compound & space group & case & method & remark & result \\
\hline
intermetallic ScHfZn$_{2}$ & P4/mmm, no. 123 & - & HSE06 & - & theoretical band-gap energy 0.00 eV \\
TiIrP (titanium iridium phosphide) & P$\bar{6}$2m, no. 189 & (10$\bar{1}$0) surface, 16.1 Å film & HSE06 & - & workfunction 4.15 eV \\
CuTiGe (copper titanium germanide) & I4/mmm, no. 139 & - & SevenNet-0 (machine-learned potential) & - & formation energy per atom -0.44 eV atom⁻¹ \\
intermetallic Hf$_{2}$NbAg & P4/mmm, no. 123 & - & r2SCAN & - & lattice parameter a 3.383 Å; lattice parameter c 6.897 Å \\
HfZrTiN3 & P-6m2 & - & HSE12s & - & mean density of states in a window of roughly ±0.4 eV centred on E$_{F}$ 0.225 states/eV per atom \\
intermetallic ScZr$_{4}$Cu & P4/mmm, no. 123 & (110) surface, 4.5 Å film & PBEsol & - & surface formation energy 1.52 J/m² \\
YPdZnGe$_{2}$ (yttrium palladium zinc germanide) & I$\bar{4}$m2, no. 119 & silicon incorporated on the germanium sublattice, 1 in 10 & r2SCAN & - & lattice parameter a 4.090 Å; lattice parameter c 10.68 Å; average of the 5 shortest interatomic distances from the doping site 2.424 Å; volume change per atom -0.655 % \\
Sr2MgAu & P4/mmm & (110) surface, 16.1 Å film & HSE06 & doubtful: it includes the strain energy of another functional's geometry & surface formation energy 0.46 J/m² \\
Si$_{6}$CGe$_{5}$ & C222, no. 21 & neutral native germanium interstitial, 24-atom cell, from the pure elements & SCAN & doubtful: it includes the strain energy of another functional's geometry & formation enthalpy 3.31 eV \\
intermetallic MgScNi$_{4}$ & F$\bar{4}$3m, no. 216 & neutral magnesium on the nickel site, 24-atom cell & LDA & - & mean density of states in a window of roughly ±0.4 eV centred on E$_{F}$ 0.744 states/eV per atom \\
Ti4Pt3NiGe4 & Amm2 & - & r2SCAN+rVV10 & - & theoretical maximum gap around the Fermi energy 0.869 eV; theoretical occupied-unoccupied gap 0.869 eV \\
intermetallic Mg$_{11}$YCu & C2/m, no. 12 & lithium incorporated on the magnesium sublattice (next to 1 Cu, 9 Mg and 2 Y), 2.27% Li & MS-B86bl & doubtful & mean density of states in a window of roughly ±0.4 eV centred on E$_{F}$ 0.488 states/eV per atom \\